Within DFT (PBE), a neutral Ni interstitial in Co3NiSi8 [I4/mmm] (24-atom cell) is found to have a density of states within about 0.4 eV of the Fermi level of 0.237 states/eV per atom.